Crystal, Symmetry, System, Theory, Remark, Result
FeB-type zirconium monosilicide, -, "point defect W_Zr, 25% W", DFT (PBE), -, average DOS within approximately ±0.4 eV of the Fermi level 0.504 states/eV per atom
AgAl3, "P4/mmm, #123", "neutral point defect Vac_Al (next to 12 Al), under -1% of biaxial strain in the (001) plane, 32-atom cell", TPSS, "doubtful: the k-mesh, or the interpolation on it, may be too coarse", average DOS within approximately ±0.4 eV of the Fermi level 0.362 states/eV per atom
PdPtCo2O4, "P2/m, #10", -, DFT (PBE), -, average DOS within approximately ±0.4 eV of the Fermi level 0.307 states/eV per atom
NbWSe3Te, "P3m1, #156", -, rVV10, doubtful, average DOS within approximately ±0.4 eV of the Fermi level 0.469 states/eV per atom
PdAu, "Pm-3m, #221", -, PW91, doubtful, average DOS within approximately ±0.4 eV of the Fermi level 0.632 states/eV per atom
Mn2CdSi, "P4/mmm, #123", "point defect In_Si, 12.5% In", DFT (PBEsol), -, average DOS within approximately ±0.4 eV of the Fermi level 0.638 states/eV per atom; spin polarisation of the electronic states near the Fermi level -38.69 %; net spin magnetic moment per cell 37.12 μ_B; largest local magnetic moment (spin contribution) 2.358 μ_B
yttrium monochloride (YCl), -, "point defect S_Cl in a sheet, 25% S", DFT (PBEsol), -, average DOS within approximately ±0.4 eV of the Fermi level 0.898 states/eV per atom
fluorite-type nickel disilicide, -, -, r2SCAN meta-GGA, doubtful, average DOS within approximately ±0.4 eV of the Fermi level 0.298 states/eV per atom